Computed values

CuInO2 in No. 156, (11-20) slab, 3.5 Å thin film / MACE-MPA-0 (machine-learned potential) / specific surface energy 0.44 J m⁻²
cubic Mg2Sn, neutral missing Mg atom (VMg), supercell size: 24 atoms / r²SCAN+SOC (remark: doubtful) / N(E) within ~0.4 eV of EF 0.226 states/eV per atom
ordered CdS0.4Se0.4Te0.2 in No. 44 / PBEsol / lowest zone-centre optic mode frequency (negative when imaginary) 33.42 cm-1
SnGe2SeTe2 in No. 156, neutral Te self-interstitial (Te_i), 24-atom supercell, elemental reference states / PBEsol / energy of formation 2.59 eV
Nb5MoN6 in No. 187 / r2SCAN / N(E) within ~0.4 eV of EF 0.258 states/eV per atom
ordered W0.5Mo0.5Si2 in No. 67, neutral missing W atom (VW), supercell size: 36 atoms / r2SCAN / N(E) within ~0.4 eV of EF 0.103 states/eV per atom
gamma-P3N5 in Imm2, (100) surface, 6.5 Å film / SevenNet-0 (machine-learned potential) / specific surface energy 2.50 J m⁻²
Li4ZnCdCl8 in F-43m / PBE / electron band mass 0.42 mₑ
ordered NbAs0.5P0.5 in No. 44 / PET-OMat-S (machine-learned potential) / atomic volume 17.0 Å^3/atom
PbAl2SnO6 in No. 146 / r2SCAN / harmonic average of the effective mass of holes over crystal directions 1.825 mₑ
HfZr2CN2 in No. 107 / PBE / N(E) within ~0.4 eV of EF 0.247 states/eV per atom
B27 TiSi / LDA / atomic volume 14.1 Å^3/atom